Within ωB97M(2) with measured sublimation enthalpies, the reaction Cu(hfac)(cod)(g) + 5/2 H2(g) + 4 O2(g) → Cu(s) + cod(g) + 5 CO2(g) + 6 HF(g) (cod: 1,5-cyclooctadiene, hfac: hexafluoroacetylacetonate) (remark: the same calculation in ωB97M-V missed its lab check) is found to have a ΔH(298 K) of reaction of -19.93 eV.